1. zirconium mononitride (Fm-3m), compression ∥ [110], all other σij = 0: r2SCAN (remark: past the first instability in r2SCAN) smallest zirconium–nitrogen separation at maximum stress between atoms that were neighbours at zero strain 2.27 Å, maximum Zr–N bond length at peak stress (bonds as defined in the unstrained crystal) 2.35 Å
2. gaseous Zr(NCO)(NMe2)3⁺, doublet, cation of: tris(dimethylamido)(isocyanato)zirconium: ωB97X-D3(BJ) shortest Zr–N bond length (central atom to ligand) 1.988 Å, largest Zr–N separation between centre and ligand 2.233 Å, N-Zr-N bond angle (min.) 96 degrees, ∠(N–Zr–N)_max 118 degrees